{"compound": "TiBr4 adsorbed on bare Mo(110)", "system": "coverage 0.89 per nm², intact", "method": "rev-vdW-DF2", "remark": "partly dissociated, with a bond stretched by over 18%; at best metastable, as a reacted form is lower in r2SCAN+rVV10", "length of the shortest adsorbate-to-surface Ti-Mo bond [Å]": 2.51}
{"compound": "transformation of CH3C(O)OOH plus GeH(OH)(SiH3)2 into CH3COOH plus Ge(OH)2(SiH3)2 under aqueous conditions", "system": "undissociated molecules at 1 mol/L in pure water, no explicit solvent", "method": "r2SCAN-D4/SMD//B3LYP-D4", "remark": "checked against only a few measurements", "ΔG of reaction (25 °C) [kJ/mol]": -363.1}
{"compound": "gas-phase ion-pair formation e⁻ + B(OiPr)2 → B(OiPr)⁺ + OiPr⁻ + e⁻", "method": "PBE0-D3(BJ)//ωB97X-D3(BJ)", "remark": "not checked against measurements", "thermochemical threshold Eth(0 K) [eV]": 10.57}
{"compound": "the gas-phase dissociative ionization e⁻ + ZrCpMe3 → ZrCpMe2 + CH3⁺ + 2 e⁻", "method": "r2SCAN-D4//ωB97X-D3(BJ)", "remark": "not checked against measurements", "thermochemical threshold Eth(0 K) [eV]": 13.04}
{"compound": "gas-phase reaction In(NHtBu)3 → In(NH2)(NHtBu)2 + Me2C=CH2", "method": "r2SCAN-D4//PBE0-D3(BJ)", "remark": "not checked against measurements", "ΔH_298K for the reaction [kJ/mol]": 62.2}
{"compound": "gaseous HfCl2", "system": "name: hafnium dichloride", "method": "CCSD(T)//ωB97X-D3(BJ)", "remark": "not checked against measurements; spin-contaminated", "IP_vert [eV]": 8.15, "first adiabatic ionization energy [eV]": 7.61, "vertical electron affinity (VEA) [eV]": 1.24, "AEA [eV]": 1.35}
{"compound": "C1 Si1", "space_group": "P6_3mc", "system": "Si-site P at the Si-core 90° partial (Shockley type, basal plane), 4H polytype, Burgers vector 1/3⟨1-100⟩, line along ⟨11-20⟩, glide plane (0001), core structure: glide set, with the double-period reconstruction, one defect per 12.3 Å of line", "method": "r²SCAN", "distance between phosphorus and its closest atom in the bulk, charge +1 [Å]": 1.82, "q_Löwdin(P), bulk, defect charge +1 [e]": 1.30}
{"compound": "gaseous TaH2F3", "system": "name: trifluorodihydridotantalum", "method": "binary-encounter-Bethe (BEB) theory on Hartree-Fock orbitals with an ωB97M-V threshold", "remark": "not checked against measurements; Hartree-Fock's electronic state may differ from DFT's", "total electron-impact ionization cross section at 15 eV [Å²]": 0.310, "total electron-impact ionization cross section at 20 eV [Å²]": 1.23, "total electron-impact ionization cross section at 30 eV [Å²]": 3.54, "total electron-impact ionization cross section at 50 eV [Å²]": 5.78, "total electron-impact ionization cross section at 70 eV [Å²]": 6.69, "total electron-impact ionization cross section at 100 eV [Å²]": 7.06}
{"compound": "gas-phase reaction SiH2(NHtBu)2 → SiH2(NHtBu) + NHtBu", "method": "ωB97M(2)//PBE0-D3(BJ)", "remark": "not checked against measurements", "ΔH_diss(298 K) of the bond [kJ/mol]": 425.4}
{"compound": "diamond cubic Si", "space_group": "Fd-3m", "system": "B on Si's site next to In on Si's site, charge -1, spin 1/2, about C3v symmetry, nucleus: Si with 4 Si at 2.35 to 2.36 Å, 6.25 Å from the atom with the most spin, mean of 3 alike", "method": "DD-PBE0 on HSE06 geometries", "remark": "the isotropic part lacks core polarization", "²⁹Si isotropic hf coupling (Axx + Ayy + Azz)/3 [MHz]": -4.38, "b(²⁹Si) (A∥ = a + 2b) [MHz]": -2.87}
{"compound": "electron-impact ion-pair formation from gas-phase SeH(SiH3) giving Se(SiH3)⁺ and H⁻", "method": "r2SCAN-D4//ωB97X-D3(BJ)", "remark": "not checked against measurements", "thermochemical threshold Eth(0 K) [eV]": 11.65}
{"compound": "gas-phase reaction NbHCl4 → NbCl3 + HCl", "method": "ωB97M-V//PBE0-D3(BJ)", "remark": "not checked against measurements", "ΔH_298K for the reaction [kJ/mol]": 145.9, "Gibbs free energy of reaction at 298 K and 1 bar [kJ/mol]": 96, "Gibbs free energy of reaction at 500 K and 1 bar [kJ/mol]": 64, "Gibbs free energy of reaction at 700 K and 1 bar [kJ/mol]": 32}
{"compound": "clean (110) surface of RuAl", "system": "C atom (bonded to 3 H and C) of intact adsorbed EtCOOH, coverage 1.00 per nm²", "method": "RPBE ΔSCF on r2SCAN+rVV10 geometries", "remark": "not checked against measurements", "C 1s XPS chemical shift from C bound to 3 H and one C in gas-phase CH3CH2COOH, with the work function of the surface before adsorption added [eV]": -1.64}
{"compound": "a-Al2O3 slab with 7.2 surface OH per nm²", "system": "Mo(CO)6 adsorbed on a full inhibitor layer of acetylacetone (enol) (bound by Hacac + OH* → C5H7O2* + H2O; 3.6 per nm²), less one molecule per cell,, 1.11 nm² cell", "method": "transition-state theory on r2SCAN+rVV10", "remark": "not checked against measurements; one patch of a glass that a learned potential made; the slab has a lower form; with estimated vibrations", "Arrhenius Ea for molecular desorption at 250 °C [eV]": 0.39, "log10 of the frequency factor for molecular desorption in s⁻¹ at 250 °C": 16.4, "log10 k_des (k_des in s⁻¹) for desorption of the intact molecule at 150 °C": 11.8, "log10 k_des (k_des in s⁻¹) for desorption of the intact molecule at 250 °C": 12.7}
{"compound": "surface reaction Al(N(CH3)2)2(Me-amd)(ads) → Al(N(CH3)2)(Me-amd)(ads) + N(CH3)2(ads) on Al/Co-terminated CoAl(110)", "system": "Me-amd: N,N'-dimethylacetamidinate", "method": "harmonic transition-state theory on RPBE//rev-vdW-DF2", "remark": "the program warned about an electronic state; a lower path, on which other bonds change too, may exist", "log10(k_rev/s⁻¹) at 300 °C, per site at unit coverages": -5.2, "log10 of the reactive sticking coefficient at 300 °C": -19.3}
{"compound": "face-centered cubic K", "method": "RPBE", "length of lattice vector a [Å]": 6.860}